Computed values

PBEsol run on Mo (Im-3m, No. 229), ordered alloy with Hf substituting for 1 of 16 Mo atoms, uncharged Mo15Hf ordered cell, symmetry Pm-3m, pulled along [100] under uniaxial stress (remark: not checked against measurements; earlier instabilities weren't tested) finished: ideal strength in tension (first peak of the true stress vs. strain curve) = 28.1 GPa, engineering strain at the peak of the tensile stress–strain curve = 12.5 %, relative change in ideal tensile strength (ITS) compared with the undoped material = -6.6 %
LAK ΔSCF on r2SCAN geometries run on amorphous In-Zn oxide (In:Zn = 1:3), In atom (neighbours O at 2.11, 2.15 and 2.26 Å; H at 1.84 and 1.87 Å; nearest metal In at 3.18 Å; 1.74 Å from the defect) at an O vacancy holding two H (charge 0; as two H on metals; the missing O was bonded to 3 In and 1 Zn; nearest metals In at 1.7 Å, Zn at 2.3 Å, In at 2.4 Å, In at 2.7 Å and In at 3.6 Å) (remark: not checked against measurements; a learned potential made the glass) finished: E_B(In 3d) − ⟨E_B(In 3d, defect-free film)⟩ = 0.00 eV
ωB97M-V/SMD//B3LYP-D4 run on the first intermediate in the aqueous cleavage of the Si-O bond of SiF3-OAl(OH)3⁻ (a cluster model of a silicate of Al) by HF with H3O⁺, 3 further explicit waters, etchant at 1 mol/L, its parts already together, associative path; at this point: adduct finished: Wiberg bond index of the Si–O bond to the leaving group = 0.83, IAO atomic charge at the Si centre = 2.01 e, IAO-derived partial atomic charge on the O being displaced = -1.09 e
PBEsol run on RhAl (CsCl prototype), Σ3 (112)[1-10] symmetric tilt grain boundary, Zn on Al site, A = 0.87 nm² per solute (remark: not checked against measurements) finished: ΔW_sep per solute atom (Rice-Wang), solute at the most stable site of either fracture surface, negative for embrittlement = 0.00 eV
r²SCAN run on NiSi2 (Fm-3m), Ga migration by the interstitial mechanism (remark: not checked against measurements) finished: 3D migration barrier = 1.40 eV, transition-state solution energy of Ga, highest saddle, vs. elemental bulk Ga = 5.70 eV
r2SCAN+rVV10 run on Mo on Al's site near the interface of amorphous Al2O3 on monolayer MoS2, 2.3 Å into the amorphous Al2O3 from interface 1, at a site bonded to 4 O, Fermi level at the VBM of monolayer MoS2, against bcc Mo and fcc Al (remark: one site in one model; includes a wider rearrangement of the stack; not converged with the cell's size; a broken-symmetry spin state; its depth differs with its charge; not checked against measurements) finished: formation energy of the defect with charge q = -1 = 8.17 eV
r2SCAN on r2SCAN+rVV10 geometries run on hydrogen-terminated silicon (111) with one hydrogen atom on each outermost silicon atom, surface Si atom (bonded to 3 Si, and to Br of the adsorbate; 0.1 Å below the adsorbate-free surface's top heavy atom) beside reacted Br2 (split into 2 × Br (on Si)), areal coverage of 0.87 per square nanometer (remark: other products may be lower) finished: ground-state Bader charge of Si = 0.49 e, Si Bader charge (core-hole state, incl. hole charge) = -0.85 e
HSE06 on r2SCAN geometries run on non-crystalline In–Ga–Zn oxide with [In]:[Ga]:[Zn] = 1:3:6, O atom (bonded to 4 Zn; 2.82 Å from the defect) at an O vacancy with one H 3.7 Å away (charge -1; as H on metal; the missing O was bonded to 1 Ga and 3 Zn; the metals nearest to the vacant site are Ga at 1.3 Å, Ga at 1.7 Å, Zn at 2.3 Å, Zn at 3.3 Å and Zn at 3.4 Å) (remark: such values missed their lab check; a learned potential made the glass; metals trap two of the electrons, and in HSE06 such forms are almost never as stable as charge +1) finished: ¹⁷O quadrupole coupling constant (C_Q) = 1.67 MHz
r2SCAN+rVV10 on r2SCAN geometries run on interstitial Ni in Si-rich a-SiN:H (13 at.% H), E_F at midgap (remark: not checked against measurements; the glass is a bond-switching model) finished: energetically favored charge state = 0.00 e
HSE06 run on beta-Si3N4, Si_N–Hf_Si, charge 0, spin 1/2, on the N site with 3 Si at a mean 1.74 Å, about C1 symmetry, nucleus: Si with 3 N at 1.74 to 1.76 Å and 1 Si at 2.35 Å, 2.35 Å from the atom with the most spin (remark: the isotropic part lacks core polarization) finished: ²⁹Si isotropic hyperfine coupling constant = 17.5 MHz, A_dip(²⁹Si) (A∥ = A_iso + 2A_dip) = 1.47 MHz
HSE06 run on ordered Hf0.5Zr0.5O2 (Pc, No. 7), O_i–Si_Hf, polar orthorhombic phase, Hf and Zr in alternate (001) planes, charge +1, spin 1/2, about C1 symmetry, nucleus: O with 1 Si at 1.88 Å, 1 Hf at 2.09 Å and 1 Zr at 2.19 Å, 2.43 Å from the atom with the most spin (remark: this charge is never the stable one) finished: ¹⁷O isotropic hyperfine coupling constant = -1.94 MHz, anisotropic ¹⁷O hyperfine coupling constant b (A∥ = a + 2b) = -5.07 MHz, ¹⁷O quadrupolar coupling constant C_Q = -3.50 MHz, nuclear quadrupole coupling asymmetry η = 0.70, Voronoi spin population of the atom = 0.026 electrons, l = 1 component of the spin population in the atom's PAW sphere = 0.023 electrons
HSEsol run on hafnon (HfSiO4), Y_Hf–F_O, global-minimum configuration found for each charge state (remark: the supercell may bias an open shell's anisotropy; not checked against measurements) finished: lowest diagonal component of the elastic dipole tensor in its principal axes, for charge state +1 and a Fermi level at the valence band edge (positive if it swells the crystal) = 11.0 eV, second-largest principal value of the elastic dipole tensor P_ij at q = +1 with the Fermi level at the valence band edge (positive sign for expansion) = 13.1 eV, highest elastic dipole principal value for the defect with charge +1, Fermi level at the top of the valence band (expansion positive) = 18.2 eV